DFT results

1. a-InGaZnO (In:Ga:Zn = 2:1:1), Zn atom (bonded to 4 O; to 5 O without the defect; 3.05 Å from the defect) at an O vacancy (charge +2; the missing O was bonded to 1 In, 2 Ga and 1 Zn; nearest metals Ga at 2.1 Å, Ga at 2.3 Å, In at 2.7 Å, Ga at 3.0 Å and Zn at 3.0 Å): r2SCAN meta-GGA (remark: not checked against measurements; a learned potential made the glass; includes a lasting rearrangement of the glass; without the cell's charged background, about 0.2 eV higher per unit of positive charge; with the core hole its sign may differ) ΔE$_B$(Zn 1s, initial state) with respect to the pristine-film Zn average -0.07 eV, Zn 1s BE shift (initial state only, same atom, defective minus pristine) -0.09 eV
2. GeS$_2$ in non-crystalline form, one CH4 molecule, at one cell's bottleneck, centred 2.38 Å from the nearest atom of the undisturbed glass, closest contact H to S 2.37 Å, at the transition state: r²SCAN+rVV10 (remark: a learned potential made the glass; the top is approximate, as no saddle converged) 13th highest harmonic eigenfrequency of the guest with the glass immobilised 180 cm^-1, 14th highest harmonic eigenfrequency of the guest with the glass immobilised 150 cm^-1
3. SiH$_3$CH$_3$ on Si-terminated tetragonal MoSi$_2$(112) with 8.1 preadsorbed Cl atoms per nm², 1.24 nm² cell: rev-vdW-DF2 (remark: the surface itself rearranges; the layer has a lower arrangement that the search missed; may include a further rebuilding of the surface) net Bader charge of the adsorbate 0.02 e, work function shift upon adsorption -0.14 eV, maximum harmonic vibrational wavenumber of the adsorbate 3025 cm^-1
4. Si nitride Si-N scission by H$_3$PO$_4$ (Si(NH$_2$)$_2$(OH)-NHSiH$_3$ cluster, aqueous phase), 4 further explicit waters, etchant at 1 mol/L, associative path: PBE0-D3(BJ)/SMD//B3LYP-D4 (remark: this method missed its lab check; in ωB97M-V/SMD it lies below a neighboring minimum, so is no barrier from that side) ΔG(TS4) vs. separated reactants (H transfer, 25 °C) -45.5 kJ/mol
5. clean a-InGaZnO$_4$ slab, C atom (bonded to 3 H and N; one of 10 alike) of intact adsorbed Ta(NMe2)5, coverage 0.86 per nm²: PBEsol ΔSCF on r²SCAN+rVV10 geometries (remark: not checked against measurements; one small patch, and a learned potential made the glass; partly dissociated, with a bond stretched by over 18%; at best metastable, as a reacted form is lower; a bond of the surface opens) C 1s XPS binding-energy shift relative to C bonded to 3 H and N in gas-phase pentakis(dimethylamino)tantalum 0.48 eV
6. the gas-phase abstraction Rh(EtCp)(CO)2 + H → Rh(cyclo[C(CH2CH2)CHCHCHCH])(CO)2 + H2: ωB97M-V//ωB97X-D3(BJ) Eckart tunneling correction factor for the highest transition state at 100 °C 3.8, Eckart tunneling correction factor for the highest transition state at 200 °C 2.2, Eckart tunneling correction factor for the highest transition state at 300 °C 1.7, Eckart tunneling correction factor for the highest transition state at 400 °C 1.5
7. Al$_3$Ni$_2$ (space group P$\bar{3}$m1, trigonal), molybdenum diffusion via vacancies, on Al's site, paired with a vacancy of Al: optB86b-vdW on r²SCAN geometries (remark: the same calculation in r2SCAN missed its lab check) activation energy for diffusion with a frozen-in vacancy concentration 0.76 eV
8. reaction between adsorbed cyclo[C(CH(CH$_2$)(CH$_3$))CHCHC(CH$_3$)CHCH] and adsorbed O that yields adsorbed cyclo[C(C(CH$_2$)(CH$_3$))CHCHC(CH$_3$)CHCH] and OH on Ru(10$\bar{1}$5): r²SCAN+rVV10//rev-vdW-DF2 (remark: not checked against measurements) Δ$_r$E for separately adsorbed species -0.31 eV